Computed values

compound & symmetry & system & theory & remark & result \\
\hline
the aqueous cleavage of the Si-Ge bond of SiF3-Ge(SiH3)3 (a cluster model of SiGe) by HF & - & 3 further explicit waters, etchant at 1 mol/L, associative path & r2SCAN-D4/SMD//B3LYP-D4 & this method missed its lab check; the change with temperature is unreliable; B3LYP-D4 and ωB97M-V disagree, so the saddle may be misplaced; ωB97M-V's barriers for Ge and SiGe are far above those from measured etch rates & per-bond log10 TST rate (rate in s⁻¹) for 1 M etchant at T = 80 °C 3.4 \\
monoclinic ZrO$_2$ & P2$_1$/c, no. 14 & defect pair of Zr-site Sc and an interstitial H atom, charge +1, spin 1/2, about C1 symmetry, nucleus: O with 3 Zr at 2.06 to 2.17 Å, 2.8 Å from the atom with the most spin & DD-PBE0 on HSE06 geometries & a lower, rearranged state exists & isotropic hyperfine parameter a for ¹⁷O -3.72 MHz; anisotropic part b of the ¹⁷O hyperfine interaction (A∥ = a$_{iso}$ + 2b) -5.02 MHz; ¹⁷O quadrupole coupling constant 0.63 MHz; net spin within the atom's Voronoi cell 0.028 electrons \\
gas-phase reaction MoOCl$_3$ + HN(CH$_3$)$_2$ → MoO(N(CH$_3$)$_2$)Cl$_2$ + HCl & - & - & ωB97X-D3(BJ) & - & distance between the newly bonded Mo and N atoms in the first product 1.88 Å; Mo-N Mayer BO (bond formed, product 1) 1.13; Hirshfeld charge of Mo in the first product 0.73 e; distance between the newly bonded H and Cl atoms in the second product 1.28 Å; Mayer bond index for the H-Cl bond formed in the second product 0.99 \\
wurtzite GaN & P6$_3$mc, no. 186 & defect pair of Ga-site Fe and a N self-interstitial, charge +1, spin 5/2, about C1 symmetry, nucleus: Ga with 4 N at 1.90 to 2.01 Å, 3.47 Å from the atom with the most spin & r2SCAN on HSE06 geometries & a state with opposed spins is lower; not HSE06's ground state & ⁶⁹Ga quadrupolar coupling constant C$_Q$ 48.1 MHz; net spin within the atom's Voronoi cell 0.038 electrons \\
Ni/Cu(100), single adatom at a close-packed step & - & - & RPBE & the same calculation in r2SCAN+rVV10 missed its lab check on metal adatoms & adatom binding energy at the foot of the step, relative to the free atom (negative if bound) -3.349 eV \\
amorphous InGaZnO_x (In/Ga/Zn molar ratio 2/3/1) & - & O atom (bonded to 1 In and 3 Ga; to 1 In and 2 Ga without the defect; 2.59 Å from the defect) at interstitial H (charge -1; as H on metal; nearest metals Ga at 1.9 Å, Ga at 2.0 Å, In at 2.0 Å, Zn at 2.6 Å and In at 3.3 Å) & r2SCAN & not checked against measurements; a learned potential made the glass; usually not the lowest form at this charge; without the cell's charged background, about 0.2 eV higher per unit of positive charge; with the core hole its sign may differ & O 1s binding energy shift in the initial-state approximation, relative to the O mean in the pristine film -0.10 eV; initial-state O 1s core-level shift (CLS) from the same atom's binding energy in the pristine structure -0.04 eV \\
ZrO$_2$ (polar orthorhombic Pca2₁) doped with Zn on 3.12% of the cation sublattice and charge-balanced by vacancies on 1.56% of O sites & - & coherently strained (001) film, +2% biaxial, disorder represented by one Zr$_{31}$ZnO$_{63}$ quasirandom cell, single ferroelectric domain, 1-axis long, 3-axis parallel to the fluorite-referenced polarization & LDA & not checked against measurements & piezoelectric stress coefficient e$_{33}$ -2.14 C/m²; piezoelectric stress coefficient e$_{31}$ -2.11 C/m²; piezoelectric stress coefficient e$_{32}$ -1.91 C/m²; piezoelectric stress coefficient e$_{15}$ -0.37 C/m²; piezoelectric stress coefficient e$_{24}$ 0.61 C/m² \\
Ru$_{50}$W$_{50}$ (amorphous) & - & quenched from the melt & PBEsol & a learned potential made the glass & typical d$_{NN}$(Ru–Ru) 2.57 Å; typical interatomic distance from ruthenium to the closest tungsten 2.54 Å; typical d$_{NN}$(W–W) 2.65 Å \\
intact O site in the near-interface region of amorphous Al$_2$O$_3$ on SnO(001) & - & 2.7 Å into the amorphous Al2O3 from interface 1, total charge +1, reaction: O-H → H on another O, sought towards the channel's middle & HISS + transition-state theory with a kT/h prefactor & one path at one site in one model; not checked against measurements & log10 of the ZPE-corrected forward rate constant in s⁻¹ at 125 °C 3.8; log10 of the ZPE-corrected forward rate constant in s⁻¹ at 400 °C 7.7; log10 k$_r$ (s⁻¹, ZPE-corrected, T = 125 °C) -15.2; log10 k$_r$ (s⁻¹, ZPE-corrected, T = 400 °C) -3.5 \\
TiC & Fm-3m & Ar trapped at a vacancy of Ti & r2SCAN+rVV10 on rescaled r2SCAN geometries & not checked against measurements; the lowest interstitial has a host atom off its site, which may take a high barrier to reach; the lone vacancy reconstructs, with host C displaced off the lattice sites & log₁₀ c$_v$ for 50% Ar trapping at 100 °C (c$_v$ in vacancies per host atom) -65.3; log₁₀ c$_v$ for 50% Ar trapping at 400 °C (c$_v$ in vacancies per host atom) -36.0; log₁₀ c$_v$ for 50% Ar trapping at 800 °C (c$_v$ in vacancies per host atom) -22.4 \\
bare β-Ga2O3(010) & - & C atom (bonded to O and 2 C, and to O of the surface) of intact adsorbed hexafluoroacetylacetone (enol), coverage 0.73 per nm² & r2SCAN on r2SCAN+rVV10 geometries & the surface is metastable, as it has a lower form; at best metastable, as a reacted form is lower; a bond of the surface opens & Bader effective charge of carbon in the ground state 1.17 e; final-state Bader charge of C, including the core-hole charge 0.02 e; screening electrons gained by the adsorbate with the core hole (Bader count, which overstates charge transfer) 0.69 \\
reactant complex for gas-phase abstraction from Al(C$_2$H$_5$)$_3$ by NH$_2$ to give Al(CH$_3$CH)(C$_2$H$_5$)$_2$ and NH$_3$ & - & spin-1/2 state & PW6B95-D3(BJ)//ωB97X-D3(BJ) & not checked against measurements & relative enthalpy ΔH at 298 K (isolated reactants taken as zero) -172.1 kJ/mol \\
tantalum substituting for Sc at the Σ3 (112)[1$\bar{1}$0] symmetric tilt grain boundary in L1₂ Al$_3$Sc & - & 0.61 at/nm² of solute & PBEsol & not checked against measurements & segregation energy at the most favorable site relative to the corresponding bulk Al$_3$Sc site, negative if segregating -0.66 eV \\
adsorbate-free Rh(111) surface & - & ordered monolayer of the amine C8H19N (R-NH2 → RNH2*, R = octyl), coverage 4.02 molecules nm⁻², 1 per surface cell & rev-vdW-DF2 & this kind of calculation missed its lab check; such tilts were far too large & angle between the chain axis and the surface normal 47 deg \\
amorphous Ga-Zn oxide (Ga:Zn = 1:5) & - & Zn atom (bonded to 5 O; to 4 O without the defect; 2.48 Å from the defect) at interstitial H (charge -1; as a hydroxyl; nearest metals Zn at 2.3 Å, Zn at 2.4 Å, Zn at 2.5 Å, Ga at 2.5 Å and Zn at 2.7 Å) & LAK on r2SCAN geometries & such values missed their lab check; a learned potential made the glass; metals trap two of the electrons, and in HSE06 such forms are almost never as stable as charge +1; includes a lasting rearrangement of the glass & ⁶⁷Zn quadrupolar coupling constant C_Q 15.0 MHz \\
near-interfacial Ga_i defect in an a-HfO$_2$/a-InGaZn$_4$O$_7$ stack & - & 1.0 Å into the amorphous InGaZn4O7 from interface 2, bonded to 5 O at charge +3 & HSE06 & one site in one model; the defect moves or rebonds away from this site & net spin moment, q = +3 0.00 μ_B; d$_{min}$ of the Ga atom (bond to O, q = +3) 1.896 Å; IAO charge of the Ga atom, charge state +3 0.95 e \\
B adatom on the Al-terminated Al$_3$Ti(110) surface & - & 1.4 × 10¹⁴ B atoms/cm², lowest-energy position & r2SCAN+rVV10 on rescaled rev-vdW-DF2 geometries & the same calculation in rev-vdW-DF2 missed its lab check on pure metals & binding energy of B to the surface with respect to gaseous BH$_3$ minus 3/2 H$_2$ (negative when exothermic) 0.37 eV \\
the reaction AlHF* → AlF* + H* on Al-terminated Ni2Al3(10-11) & - & - & harmonic transition-state theory on RPBE//rev-vdW-DF2 & - & log10(k$_f$/s⁻¹) at 200 °C 8.9; log10(k$_f$/s⁻¹) at 300 °C 9.6; log10(k$_f$/s⁻¹) at 400 °C 10.1; log10(k$_{rev}$/s⁻¹) at 300 °C, per site at unit coverages 7.0 \\
gaseous Hf(OMe)4(OMe2) & - & name: (dimethyl ether)tetramethoxohafnium & r2SCAN-D4//ωB97X-D3(BJ) & not checked against measurements & vertical ionization potential 8.18 eV; adiabatic IP (cation undergoes rearrangement) 7.88 eV \\
a free-standing (100) film of 12 cation layers cut from α-PbO2-type (Pbcn) GeO2 & - & indexed on a 4.3 × 5.3 × 4.8 Å cell, bare & r2SCAN+rVV10 & not checked against measurements & average metal–oxygen bond distance for surface O bonded to 2 cations 1.79 Å; avg. Bader charge of surface O (CN = 2) -1.16 e; average metal–oxygen bond distance for surface O bonded to 3 cations 1.89 Å; avg. Bader charge of surface O (CN = 3) -1.29 e \\
polar orthorhombic HfO$_2$ & Pca2$_1$, no. 29 & defect pair of O-site F and Hf-site Sr, charge 0, spin 1/2, on the O site with 3 Hf at a mean 2.10 Å, about C1 symmetry, nucleus: Sr with 7 O at 2.31 to 3.04 Å and 1 F at 2.44 Å, part of the defect, 2.33 Å from the atom with the most spin & r2SCAN on HSE06 geometries & this charge is never the stable one; the electron may be partly the host's own & nuclear quadrupole coupling constant of ⁸⁷Sr -72.0 MHz; net spin within the atom's Voronoi cell 0.022 electrons \\
amorphous InGaZnO_x (In/Ga/Zn molar ratio 3/2/1) & - & O atom (bonded to 1 In, 1 Ga and 1 Zn; to 2 In, 1 Ga and 1 Zn without the defect; 3.48 Å from the defect) at interstitial H (charge -1; as a hydroxyl; nearest metals Ga at 2.4 Å, Ga at 2.5 Å, In at 2.6 Å, In at 2.9 Å and Ga at 3.3 Å) & r2SCAN & such values missed their lab check; a learned potential made the glass; metals trap two of the electrons, and in HSE06 such forms are almost never as stable as charge +1 & ¹⁷O QCC (C_Q) 3.94 MHz; η (EFG) 0.62 \\
Pt2Si & I4/mmm & in shear on (011) along [11-1], other stresses relaxed & r2SCAN & past the peak, where the crystal may have given way & change in volume when sheared to 5.7% strain -0.2 % \\
hydroxylated (101) face of α-cristobalite SiO$_2$ with 4.9 OH nm⁻² present as single silanols & - & band of the O-H stretch of hydrogen-bonded OH bonded to Si (one mode per cell) at the reacting site before the step O-MoCl4* + H2O → O-MoCl3(OH)* + HCl (earlier: MoCl5 binds at O-H and loses Cl as HCl), slab model with a cell area of 1.6 nm² & rev-vdW-DF2 & such values missed their lab check in r2SCAN+rVV10 & wave number (harmonic) 3485 cm-1 \\